Calculated properties

PbCs₂F₆ (space group P-3m1, no. 164)
functional: LDA
Debye temperature (elastic): 200.0 K

Ag₂CaSe₂ (space group P-3m1, no. 164)
functional: PBEsol
Debye temperature (elastic): 235.1 K

Al₇Ni (space group C2/m, no. 12)
functional: PBEsol
Debye temperature (elastic): 487.0 K

CuIr₄Ta₃ (space group Pmmm, no. 47)
functional: HSE06
Debye temperature (elastic): 311.3 K

Al₉WTi₂ (space group Fmmm, no. 69)
functional: PBEsol
Debye temperature (elastic): 616.2 K

HgCu₂Cl₃I (space group P1, no. 1)
functional: PET-OMAD-S (machine-learned potential)
Debye temperature (elastic): 132.5 K

Ca2PdO4 (space group Cmmm)
functional: PBEsol
Debye temperature (elastic): 494.6 K

CaTaN2 (space group R-3m)
functional: PBEsol
Debye temperature (elastic): 610.6 K

Al₂CuAgS₄ (space group I-42m, no. 121)
functional: r2SCAN
Debye temperature (elastic): 339.7 K

NbMo2Ir (space group Ama2)
functional: PBEsol
Debye temperature (elastic): 404.0 K

Ga₄ZnCaO₈ (space group F-43m, no. 216)
functional: GFN1-xTB (tight binding)
Debye temperature (elastic): 375.5 K

NiPd₂V (space group P4/mmm, no. 123)
functional: HSE06
Debye temperature (elastic): 373.9 K

ZrGeO4 (space group C2/m)
functional: PBEsol
Debye temperature (elastic): 349.7 K

BaLaKF₆ (space group P3, no. 143)
functional: r2SCAN
remark: doubtful
Debye temperature (elastic): 315.9 K

AgGeNO (space group Pmmn, no. 59)
functional: HSE06
remark: doubtful: it relaxed to a cell whose proportions differ from the given one's by over 8%
Debye temperature (elastic): 385.1 K

Ta2NbN3 (space group Cm)
functional: PBEsol
Debye temperature (elastic): 655.0 K